Computed values

r2SCAN+rVV10 run on Cd3Sn (P6_3/mmc, No. 194) finished: calculated density = 8.19 g/cm^3, cohesive energy E_c = 1.75 eV atom⁻¹, N(E_F) = 0.386 per eV per atom
r²SCAN run on RhPdAl2 (Fm-3m, No. 225) finished: calculated density = 7.96 g/cm^3, formation energy with respect to competing phases = 72 meV/atom, cohesive energy E_c = 5.16 eV atom⁻¹, N(E_F) = 0.52 per eV per atom
r2SCAN+rVV10 run on HgSnSe2 (P3m1, No. 156) finished: calculated density = 6.98 g/cm^3, formation energy with respect to competing phases = 50 meV/atom, cohesive energy E_c = 2.70 eV atom⁻¹
r²SCAN run on IrGe4 (P3_121, No. 152) finished: calculated density = 9.16 g/cm^3, formation energy with respect to competing phases = 38 meV/atom, cohesive energy E_c = 4.65 eV atom⁻¹, N(E_F) = 0.23 per eV per atom
r²SCAN run on YScTe3Se (P-1, No. 2) finished: calculated density = 5.58 g/cm^3, formation energy with respect to competing phases = 67 meV/atom, cohesive energy E_c = 4.30 eV atom⁻¹
r²SCAN run on cubic TiAl3 finished: calculated density = 3.45 g/cm^3, cohesive energy E_c = 4.27 eV atom⁻¹, N(E_F) = 0.553 per eV per atom; vs measured: TiAl3 (tetragonal, I4/mmm): density = 3.37 g/cm³
r2SCAN+rVV10 run on Ag3PS4 (Pmn2_1, No. 31) finished: calculated density = 4.80 g/cm^3, formation energy with respect to competing phases = -16 meV/atom, cohesive energy E_c = 3.42 eV atom⁻¹
PBEsol run on CaNi2As2 (I4/mmm, No. 139) finished: calculated density = 6.38 g/cm^3, formation energy with respect to competing phases = -34 meV/atom, N(E_F) = 0.47 per eV per atom
r2SCAN+rVV10 run on HgIn4Br5 (P4/m, No. 83) finished: calculated density = 6.05 g/cm^3, formation energy with respect to competing phases = 147 meV/atom, cohesive energy E_c = 2.45 eV atom⁻¹, N(E_F) = 0.39 per eV per atom
r2SCAN+rVV10 run on HfOS (P63mc) finished: calculated density = 8.05 g/cm^3, cohesive energy E_c = 6.93 eV atom⁻¹
r²SCAN run on CsCo2P2 (I4/mmm, No. 139) finished: calculated density = 5.24 g/cm^3, formation energy with respect to competing phases = -70 meV/atom, cohesive energy E_c = 3.95 eV atom⁻¹, N(E_F) = 0.38 per eV per atom
r²SCAN run on Ba2BiZnO6 (Fm-3m, No. 225) finished: calculated density = 7.48 g/cm^3, formation energy with respect to competing phases = 69 meV/atom, cohesive energy E_c = 4.38 eV atom⁻¹, N(E_F) = 0.53 per eV per atom